DFT results

* amorphous InGaZnO₄ cooled from the melt at 270 K/ps, O atom (bonded to 2 In and 1 Zn; 2.97 Å from the defect) at an O vacancy (charge +2; the missing O was bonded to 2 In and 2 Zn; nearest metals In at 2.2 Å, In at 2.4 Å, Zn at 2.7 Å, Zn at 2.9 Å and Zn at 3.1 Å): LAK on r2SCAN geometries (remark: such values missed their lab check; a learned potential made the glass) quadrupole coupling C_Q of ¹⁷O 3.93 MHz